{"formula": "Zr2Ag4Zn3", "sg": "Fmmm", "xc": "r²SCAN", "volume-normalized absorption cross section of a small nanosphere in water (400–700 nm) [μm²/μm³]": 19, "volume-normalized absorption cross section of a small nanosphere in water (700–1350 nm) [μm²/μm³]": 4.8}
{"formula": "NbFe4Co", "sg": "F-43m", "xc": "r²SCAN", "volume-normalized absorption cross section of a small nanosphere in water (400–700 nm) [μm²/μm³]": 12, "volume-normalized absorption cross section of a small nanosphere in water (700–1350 nm) [μm²/μm³]": 3.4}
{"formula": "Ba3PtAg", "sg": "Cmmm", "xc": "r²SCAN", "volume-normalized absorption cross section of a small nanosphere in water (400–700 nm) [μm²/μm³]": 33, "volume-normalized absorption cross section of a small nanosphere in water (700–1350 nm) [μm²/μm³]": 10}
{"formula": "chromium tetraboride", "sg": "Immm", "xc": "r²SCAN", "volume-normalized absorption cross section of a small nanosphere in water (400–700 nm) [μm²/μm³]": 7.6, "volume-normalized absorption cross section of a small nanosphere in water (700–1350 nm) [μm²/μm³]": 4.5}
{"formula": "Sr2Mg15Ag2", "sg": "R-3m", "xc": "r²SCAN", "volume-normalized absorption cross section of a small nanosphere in water (400–700 nm) [μm²/μm³]": 13, "volume-normalized absorption cross section of a small nanosphere in water (700–1350 nm) [μm²/μm³]": 3.1}
{"formula": "NiPt3B2", "sg": "C2/m", "xc": "r²SCAN", "volume-normalized absorption cross section of a small nanosphere in water (400–700 nm) [μm²/μm³]": 17, "volume-normalized absorption cross section of a small nanosphere in water (700–1350 nm) [μm²/μm³]": 5.7}
{"formula": "Sc4SnSe3", "sg": "I4/mmm", "xc": "r²SCAN", "volume-normalized absorption cross section of a small nanosphere in water (400–700 nm) [μm²/μm³]": 18, "volume-normalized absorption cross section of a small nanosphere in water (700–1350 nm) [μm²/μm³]": 12}
{"formula": "CaLa2YCo", "sg": "P4/mmm", "xc": "r²SCAN", "volume-normalized absorption cross section of a small nanosphere in water (400–700 nm) [μm²/μm³]": 20, "volume-normalized absorption cross section of a small nanosphere in water (700–1350 nm) [μm²/μm³]": 6.5}
{"formula": "Zr2Rh", "sg": "Cmcm", "xc": "r²SCAN", "volume-normalized absorption cross section of a small nanosphere in water (400–700 nm) [μm²/μm³]": 15, "volume-normalized absorption cross section of a small nanosphere in water (700–1350 nm) [μm²/μm³]": 3.5}
{"formula": "PtGaO2", "sg": "R-3m", "xc": "r²SCAN", "volume-normalized absorption cross section of a small nanosphere in water (400–700 nm) [μm²/μm³]": 21, "volume-normalized absorption cross section of a small nanosphere in water (700–1350 nm) [μm²/μm³]": 7.8}
{"formula": "Mg2Rh5InB2", "sg": "P4/mbm", "xc": "r²SCAN", "volume-normalized absorption cross section of a small nanosphere in water (400–700 nm) [μm²/μm³]": 18, "volume-normalized absorption cross section of a small nanosphere in water (700–1350 nm) [μm²/μm³]": 7.1}
{"formula": "Sr2MgRh2", "sg": "P4/mbm", "xc": "r²SCAN", "volume-normalized absorption cross section of a small nanosphere in water (400–700 nm) [μm²/μm³]": 17, "volume-normalized absorption cross section of a small nanosphere in water (700–1350 nm) [μm²/μm³]": 5.7}
{"formula": "Ta4AuGaC2", "sg": "P-6m2", "xc": "r²SCAN", "volume-normalized absorption cross section of a small nanosphere in water (400–700 nm) [μm²/μm³]": 13, "volume-normalized absorption cross section of a small nanosphere in water (700–1350 nm) [μm²/μm³]": 4.3}
{"formula": "ZrRhGe", "sg": "P-62m", "xc": "r²SCAN", "volume-normalized absorption cross section of a small nanosphere in water (400–700 nm) [μm²/μm³]": 11, "volume-normalized absorption cross section of a small nanosphere in water (700–1350 nm) [μm²/μm³]": 4.3}
{"formula": "HfRhGe2", "sg": "Pbam", "xc": "r²SCAN", "volume-normalized absorption cross section of a small nanosphere in water (400–700 nm) [μm²/μm³]": 12, "volume-normalized absorption cross section of a small nanosphere in water (700–1350 nm) [μm²/μm³]": 5.7}
{"formula": "LaRh5As2", "sg": "Immm", "xc": "r²SCAN", "volume-normalized absorption cross section of a small nanosphere in water (400–700 nm) [μm²/μm³]": 14, "volume-normalized absorption cross section of a small nanosphere in water (700–1350 nm) [μm²/μm³]": 4.1}
{"formula": "TiPd4Al", "sg": "C2/m", "xc": "r²SCAN", "volume-normalized absorption cross section of a small nanosphere in water (400–700 nm) [μm²/μm³]": 13, "volume-normalized absorption cross section of a small nanosphere in water (700–1350 nm) [μm²/μm³]": 5.7}
{"formula": "La2SnSe", "sg": "I41/amd", "xc": "r2SCAN+rVV10", "volume-normalized absorption cross section of a small nanosphere in water (400–700 nm) [μm²/μm³]": 17, "volume-normalized absorption cross section of a small nanosphere in water (700–1350 nm) [μm²/μm³]": 8.1}
{"formula": "RhPt3In2", "sg": "Pmc21", "xc": "r²SCAN", "volume-normalized absorption cross section of a small nanosphere in water (400–700 nm) [μm²/μm³]": 17, "volume-normalized absorption cross section of a small nanosphere in water (700–1350 nm) [μm²/μm³]": 3.7}
{"formula": "Sc2AlN", "sg": "P63/mmc", "xc": "r²SCAN", "volume-normalized absorption cross section of a small nanosphere in water (400–700 nm) [μm²/μm³]": 22, "volume-normalized absorption cross section of a small nanosphere in water (700–1350 nm) [μm²/μm³]": 7.5}
{"formula": "MgHf2Zr", "sg": "P4mm", "xc": "r²SCAN", "volume-normalized absorption cross section of a small nanosphere in water (400–700 nm) [μm²/μm³]": 15, "volume-normalized absorption cross section of a small nanosphere in water (700–1350 nm) [μm²/μm³]": 4.1}
{"formula": "SrPd3Si2", "sg": "Imma", "xc": "r²SCAN", "volume-normalized absorption cross section of a small nanosphere in water (400–700 nm) [μm²/μm³]": 21, "volume-normalized absorption cross section of a small nanosphere in water (700–1350 nm) [μm²/μm³]": 9.3}
{"formula": "Zr2Pd2Zn3", "sg": "C2/m", "xc": "r²SCAN", "volume-normalized absorption cross section of a small nanosphere in water (400–700 nm) [μm²/μm³]": 19, "volume-normalized absorption cross section of a small nanosphere in water (700–1350 nm) [μm²/μm³]": 5.2}
{"formula": "YbGaGe", "sg": "P63/mmc", "xc": "r²SCAN", "volume-normalized absorption cross section of a small nanosphere in water (400–700 nm) [μm²/μm³]": 12, "volume-normalized absorption cross section of a small nanosphere in water (700–1350 nm) [μm²/μm³]": 4.6}
{"formula": "CaLa3Zn2", "sg": "P4/mmm", "xc": "r²SCAN", "volume-normalized absorption cross section of a small nanosphere in water (400–700 nm) [μm²/μm³]": 23, "volume-normalized absorption cross section of a small nanosphere in water (700–1350 nm) [μm²/μm³]": 4.3}
{"formula": "V4WIr5", "sg": "P4/mmm", "xc": "r²SCAN", "volume-normalized absorption cross section of a small nanosphere in water (400–700 nm) [μm²/μm³]": 7.5, "volume-normalized absorption cross section of a small nanosphere in water (700–1350 nm) [μm²/μm³]": 4.5}
{"formula": "Sc2InO", "sg": "Cmcm", "xc": "r²SCAN", "volume-normalized absorption cross section of a small nanosphere in water (400–700 nm) [μm²/μm³]": 18, "volume-normalized absorption cross section of a small nanosphere in water (700–1350 nm) [μm²/μm³]": 6.3}
{"formula": "TiNbMoGa", "sg": "P4mm", "xc": "r²SCAN", "volume-normalized absorption cross section of a small nanosphere in water (400–700 nm) [μm²/μm³]": 9.1, "volume-normalized absorption cross section of a small nanosphere in water (700–1350 nm) [μm²/μm³]": 3.1}
{"formula": "In2Ga3Sn2", "sg": "P-1", "xc": "r²SCAN", "volume-normalized absorption cross section of a small nanosphere in water (400–700 nm) [μm²/μm³]": 6.9, "volume-normalized absorption cross section of a small nanosphere in water (700–1350 nm) [μm²/μm³]": 1.8}
{"formula": "Pd9CuAl2", "sg": "P4/mmm", "xc": "r²SCAN", "volume-normalized absorption cross section of a small nanosphere in water (400–700 nm) [μm²/μm³]": 17, "volume-normalized absorption cross section of a small nanosphere in water (700–1350 nm) [μm²/μm³]": 4.4}
{"formula": "La2CoAl4Ge2", "sg": "I4/mmm", "xc": "r²SCAN", "volume-normalized absorption cross section of a small nanosphere in water (400–700 nm) [μm²/μm³]": 11, "volume-normalized absorption cross section of a small nanosphere in water (700–1350 nm) [μm²/μm³]": 4.9}
{"formula": "Sc2NiB6", "sg": "Pbam", "xc": "r²SCAN", "volume-normalized absorption cross section of a small nanosphere in water (400–700 nm) [μm²/μm³]": 15, "volume-normalized absorption cross section of a small nanosphere in water (700–1350 nm) [μm²/μm³]": 7.5}